Simulation summary

trigonal AlN2Y in P3m1, +3% equibiaxial strain in (0001), other strain components zero by DFT (PBEsol) (remark: doubtful) → orientationally averaged effective hole mass (harmonic average) 2.673 m₀
ZnO in F-43m, +2.4% uniaxial strain along [110], other dimensions held by PET-MAD-S 1.6 (machine-learned potential) → energy relative to the unstrained structure 4.486 meV per atom, uniaxial stress (tension positive) 5.105 GPa
tetragonal SiTeZr in P4/nmm by LAK (remark: doubtful) → average DOS within approximately ±0.2 eV of the Fermi level 0.072 states/eV per atom
tetragonal ordered Sc0.25Ga0.25Al0.5N in P4mm by SevenNet-l3i5+D3(BJ) (machine-learned potential) → C44 169.0 GPa, VRH Poisson's ratio 0.245, longitudinal sound velocity v_l (polycrystalline) 9.102 km/s, polycrystalline transverse sound velocity 5.292 km/s, θ_D from elastic constants 828.9 K